First-principles data

compound	case	method	remark	gas-phase electronic part of the Gibbs energy barrier at 25 °C [kJ/mol]	continuum solvation part of the Gibbs energy barrier at 25 °C [kJ/mol]	zero-point part of the Gibbs energy barrier at 25 °C [kJ/mol]	thermal enthalpy part of the Gibbs energy barrier at 25 °C [kJ/mol]	entropic (-TΔS) part of the Gibbs energy barrier at 25 °C [kJ/mol]
the aqueous cleavage of the Si-N bond of Si(NH2)2F-NHSiH3 (a cluster model of silicon nitride) by water	1 further explicit water, in pure water, associative path	ωB97M-V/SMD//B3LYP-D4	this method missed its lab check; ωB97M-V's Si-N barriers are far below those from measured etch rates	11.0	14.3	4.9	-7.6	51.5
H2O2-induced Ge–Si bond oxidation with F⁻ participation in aqueous medium for a cluster mimicking SiGe (GeH2(SiH3)-SiH3)	microsolvated by 3 additional waters, 1 M etchant with its components preassociated, oxidation via a stepwise route	ωB97M-V/SMD//B3LYP-D4	this method missed its lab check; ωB97M-V's barriers for Ge and SiGe are far above those from measured etch rates	2.3	55.8	-4.1	6.6	34.7
aqueous-phase scission of the indium–nitrogen bond in In(OH)2(H2O)-NHIn(OH)2(H2O) (a molecular model for InN) by HF	3 extra explicit H2O, [etchant] = 1 M, incoming ligand coordinates to the metal first	ωB97M-V/SMD//B3LYP-D4	this method missed its lab check; the metal has fewer neighbors than in many solids, so may react far more easily than its film; the metal may hold too few waters; ωB97M-V's barriers on metals are below measured ones; forms with a further bridge, which can be much lower, were left out	50.1	23.7	0.1	-3.8	7.6
Si-Si oxidation in the Si(OH)3-SiH3 silicon cluster model by H2O2(aq)	microsolvated by 3 additional H2O, c(etchant) = 1 mol/L, oxidation in multiple steps	ωB97M-V/SMD//B3LYP-D4	this method missed its lab check	-32.8	76.6	4.6	-3.8	59.8
the aqueous cleavage of the Y-O bond of Y(OH)F(H2O)-OY(OH)2(H2O) (a cluster model of Y2O3) by HF	3 further explicit waters, etchant at 1 mol/L, a path on which the metal first binds the new group	ωB97M-V/SMD//B3LYP-D4	this method missed its lab check; another path, with a much lower barrier, may be taken instead; the metal has fewer neighbors than in many solids, so may react far more easily than its film; the metal may hold too few waters; ωB97M-V's barriers on metals are below measured ones; forms with a further bridge, which can be much lower, were left out	49.9	-0.7	-4.2	-2.2	2.0
Si-Si oxidation in the Si(OH)3-SiH3 silicon cluster model by Br2(aq)	+3 explicit H2O, 1 M etchant, 1-step oxidation	ωB97M-V/SMD//B3LYP-D4	this method missed its lab check	-2.0	21.9	7.5	-1.0	56.3
oxidation of the Si–H bond in the SiGe cluster model Si(GeH3)2(SiH3)–H by H2O2 in aqueous solution	microsolvated by 3 additional H2O, c(etchant) = 1 mol/L, oxidation in multiple steps	ωB97M-V/SMD//B3LYP-D4	this method missed its lab check	69.5	31.6	-6.5	2.6	47.1
wet-etch step in which aqueous HF2⁻ and NH4⁺ together break the W-O bond of the WO3 model WO2(OH)-OWO2OH	3 extra explicit H2O, [preassociated etchant] = 1 M, via initial coordination of the entering group to the metal	ωB97M-V/SMD//B3LYP-D4	this method missed its lab check; the metal has fewer neighbors than in many solids, so may react far more easily than its film; the metal may hold too few waters; ωB97M-V's barriers on metals are below measured ones; forms with a further bridge, which can be much lower, were left out	31.2	20.6	-3.8	-0.6	1.6
hydrolytic splitting of the Ge–Ge bond of the Ge model cluster GeH2(GeH3)-GeH3 in water with the help of HF	3 extra explicit H2O, [etchant] = 1 M, direct route, no adduct	ωB97M-V/SMD//B3LYP-D4	this method missed its lab check; ωB97M-V's barriers for Ge and SiGe are far above those from measured etch rates	187.4	-68.2	-4.5	3.3	46.9
the aqueous cleavage of the Si-O bond of Si(OSiH3)(OH)2-OSiH3 (a cluster model of SiO2) by water (helped by H3PO4)	3 further explicit waters, etchant at 1 mol/L, associative path	ωB97M-V/SMD//B3LYP-D4	this method missed its lab check	-55.7	62.2	14.5	-7.1	73.7
aqueous cleavage of the Si-O bond of Si(OH)3-OH by HF with HCl	3 additional explicit water molecules, 1 M preassociated etchant, associative pathway	ωB97M-V/SMD//B3LYP-D4	this method missed its lab check	-59.1	42.5	18.1	-2.6	56.9
the aqueous cleavage of the Si-O bond of Si(OH)2-O in the ring Si(OH)2O(Si(OH)2O)3 (a cluster model of SiO2) by HF with H3O⁺	3 further explicit waters, etchant at 1 mol/L, its parts already together, associative path	ωB97M-V/SMD//B3LYP-D4	this method missed its lab check	-94.1	59.6	17.0	-4.1	66.9
the aqueous cleavage of the In-O bond of In(OH)F(H2O)-OIn(OH)2(H2O) (a cluster model of In2O3) by OH⁻	3 further explicit waters, etchant at 1 mol/L, hydrolysis	ωB97M-V/SMD//B3LYP-D4	this method missed its lab check; the metal has fewer neighbors than in many solids, so may react far more easily than its film; the metal may hold too few waters; ωB97M-V's barriers on metals are below measured ones; forms with a further bridge, which can be much lower, were left out	-9.9	42.4	-0.2	-3.3	6.4
aqueous cleavage of the Si-N bond of Si(NH2)2(OH)-NHSiH3 (a cluster model of silicon nitride) by water (helped by acetic acid)	explicit solvation by 3 further H2O, 1 mol dm⁻³ etchant, by an associative mechanism	ωB97M-V/SMD//B3LYP-D4	this method missed its lab check; probably overstates the barrier, as another protonated group would leave first; ωB97M-V's Si-N barriers are far below those from measured etch rates	22.8	27.0	-12.0	-3.5	8.4
B-N bond breaking by H2O in the water-solvated B(OH)2-NHSiH3 cluster model of SiBN	associative reaction in pure water with 3 more waters included explicitly	ωB97M-V/SMD//B3LYP-D4	this method missed its lab check	28.2	10.4	-2.7	-6.3	56.1
aqueous cleavage of the Si-N bond of SiF3-N(SiH3)2 (a cluster model of silicon nitride) by HO2⁻ (keeping its O-O bond)	explicit solvation by 3 further H2O, 1 mol dm⁻³ etchant, by an associative mechanism	ωB97M-V/SMD//B3LYP-D4	this method missed its lab check; ωB97M-V's Si-N barriers are far below those from measured etch rates	167.2	-82.3	-13.8	-6.0	14.0
aqueous-phase HF2⁻-induced Zn–O cleavage of Zn(OH)(H2O)2–OZn(OH)(H2O)2 (a cluster representing an oxide of In, Ga, Zn or Sn, such as IGZO or ITO)	3 extra explicit H2O, [etchant] = 1 M, incoming ligand coordinates to the metal first	ωB97M-V/SMD//B3LYP-D4	this method missed its lab check; the metal has fewer neighbors than in many solids, so may react far more easily than its film; the metal may hold too few waters; ωB97M-V's barriers on metals are below measured ones; forms with a further bridge, which can be much lower, were left out	62.6	-22.2	-0.8	-5.3	11.1
aqueous W-O scission with Cl⁻ as the etching species (WO2(OH)-OWO2OH cluster for WO3)	3 extra explicit H2O, [etchant] = 1 M, incoming ligand coordinates to the metal first	ωB97M-V/SMD//B3LYP-D4	this method missed its lab check; the metal has fewer neighbors than in many solids, so may react far more easily than its film; the metal may hold too few waters; ωB97M-V's barriers on metals are below measured ones; forms with a further bridge, which can be much lower, were left out	23.7	27.4	-6.9	-1.0	0.1
aqueous cleavage of the Si-N bond of Si(OPO(OH)2)(OH)2-NHSiH3 (a cluster model of nitride in phosphoric acid) by HF	explicit solvation by 3 further H2O, 1 mol dm⁻³ etchant, by an associative mechanism	ωB97M-V/SMD//B3LYP-D4	this method missed its lab check; ωB97M-V's Si-N barriers are far below those from measured etch rates	10.6	-0.3	9.2	-2.0	6.0
Si–Si bond cleavage in the SiGe cluster model Si(GeH3)(SiH3)(OH)-SiH3 by OH⁻ in aqueous solution	explicit solvation by 3 further H2O, 1 mol dm⁻³ etchant, by an associative mechanism	ωB97M-V/SMD//B3LYP-D4	this method missed its lab check	23.2	21.7	0.3	-5.3	14.1
the aqueous cleavage of the Si-Si bond of SiH2(OH)-SiF3 (a cluster model of silicon) by F⁻	3 further explicit waters, etchant at 1 mol/L, associative path	ωB97M-V/SMD//B3LYP-D4	this method missed its lab check	-109.8	61.5	13.4	-3.1	62.8
hydrolytic Si–O bond scission of Si(OCH3)2(CH2CH2CH3)-OCH3 by H3O⁺ in aqueous acid	explicit solvation by 3 further H2O, 1 mol dm⁻³ etchant, by an associative mechanism	ωB97M-V/SMD//B3LYP-D4	this method missed its lab check; probably too high, as the hydronium must stay beside the bond	-53.4	62.1	14.7	-3.4	63.0
the aqueous cleavage of the Si-Ge bond of SiH2F-GeH3 (a cluster model of SiGe) by F⁻	3 further explicit waters, etchant at 1 mol/L, associative path	ωB97M-V/SMD//B3LYP-D4	this method missed its lab check; ωB97M-V's barriers for Ge and SiGe are far above those from measured etch rates	60.2	-15.7	-0.8	-3.3	6.9
the aqueous cleavage of the Si-N bond of Si(NHSiH3)(NH2)2-NH2 (a cluster model of silicon nitride) by HF2⁻	3 further explicit waters, etchant at 1 mol/L, associative path	ωB97M-V/SMD//B3LYP-D4	this method missed its lab check; ωB97M-V's Si-N barriers are far below those from measured etch rates	-16.9	-32.8	22.2	-1.8	56.7
Si–O bond-breaking reaction of the OH⁻ anion with the tin silicate cluster Si(OH)3-OSn(OH)3 in water	explicit solvation by 3 further H2O, 1 mol dm⁻³ etchant, by an associative mechanism	ωB97M-V/SMD//B3LYP-D4	this method missed its lab check; the metal has fewer neighbors than in many solids, so may react far more easily than its film; the metal may hold too few waters; forms with a further bridge, which can be much lower, were left out	116.2	-1.4	-17.2	-1.7	2.8
aqueous-phase scission of the titanium–oxygen bond in Ti(OH)2F-OTi(OH)3 (a molecular model for TiO2) by H3PO4	3 extra explicit H2O, [etchant] = 1 M, incoming ligand coordinates to the metal first	ωB97M-V/SMD//B3LYP-D4	this method missed its lab check; rough, as its top isn't a saddle; the metal has fewer neighbors than in many solids, so may react far more easily than its film; the metal may hold too few waters; ωB97M-V's barriers on metals are below measured ones; forms with a further bridge, which can be much lower, were left out	46.7	23.8	-12.5	-0.4	-0.6
aqueous cleavage of the Si-H bond of Si(SiH3)(PH2)(OH)-H (a cluster model of silicon with phosphorus) by water	associative reaction in pure water with 3 more waters included explicitly	ωB97M-V/SMD//B3LYP-D4	this method missed its lab check	60.8	0.1	-5.2	-2.5	48.4
OH⁻ attack on a Si(GeH3)3-GeH3 cluster representing SiGe with Si–Ge bond rupture in aqueous medium	explicit solvation by 3 further H2O, 1 mol dm⁻³ etchant, by an associative mechanism	ωB97M-V/SMD//B3LYP-D4	this method missed its lab check; ωB97M-V's barriers for Ge and SiGe are far above those from measured etch rates	-103.1	88.7	10.6	-2.7	62.0
Al-O bond breaking by H2O in the water-solvated AlF2(H2O)-OAl(OH)2(H2O) cluster model of Al2O3	pure-water hydrolysis, 3 explicit water molecules added	ωB97M-V/SMD//B3LYP-D4	this method missed its lab check; the metal has fewer neighbors than in many solids, so may react far more easily than its film; the metal may hold too few waters; ωB97M-V's barriers on metals are below measured ones; forms with a further bridge, which can be much lower, were left out	48.3	-1.8	0.0	-3.2	6.6
hydrolytic cleavage of the Si-Si bond of Si(OH)3-SiH3 in liquid water (cluster model for Si)	associative reaction in pure water with 3 more waters included explicitly	ωB97M-V/SMD//B3LYP-D4	this method missed its lab check	62.5	-18.0	6.9	-3.4	49.5
aqueous cleavage of the Si-O bond of Si(OH)3-OCH3 (a cluster model of deposited SiO2) by HF	explicit solvation by 3 further H2O, 1 mol dm⁻³ etchant, by an associative mechanism	ωB97M-V/SMD//B3LYP-D4	this method missed its lab check	-15.5	11.7	13.3	-3.5	57.5
the aqueous cleavage of the Nb-N bond of NbO(OH)2-NHNbO(OH)2 (a cluster model of the oxidised surface of a nitride of Nb) by OH⁻	3 further explicit waters, etchant at 1 mol/L, hydrolysis	ωB97M-V/SMD//B3LYP-D4	this method missed its lab check; the metal has fewer neighbors than in many solids, so may react far more easily than its film; the metal may hold too few waters; ωB97M-V's barriers on metals are below measured ones; forms with a further bridge, which can be much lower, were left out	66.3	-1.9	-6.7	1.3	-4.5